DFT results

Compound  Symmetry  System  Functional  Result
wurtzite AlN  P63mc  Ge on Al's site next to O on N's site, charge 0, Cs symmetry, atom: the defect's O, with 3 Al as neighbours  HSE06 at r2SCAN's lattice  Einstein frequency along the stiffest axis (all other atoms fixed) 631 1/cm
4H-SiC  -  silicon–titanium defect pair (SiC–TiSi), 4H polytype, charge +1, C3v symmetry, atom: the defect's Si, with 3 Si and 1 Ti as neighbours  DFT-r2SCAN  Einstein frequency along the stiffest axis (all other atoms fixed) 462 1/cm; Einstein-oscillator wavenumber ν̃_E for one atom vibrating along its second-stiffest axis in an otherwise rigid lattice 459 1/cm; lowest vibrational wavenumber from the single-atom partial Hessian (all other atoms frozen) 394 1/cm
h-BN  P6_3/mmc, hexagonal  aluminum–nitrogen defect pair (AlB–NB), at the measured lattice, charge +2, C1 symmetry, atom: the defect's N, with 3 N as neighbours  RPBE  Einstein frequency along the stiffest axis (all other atoms fixed) 1149 1/cm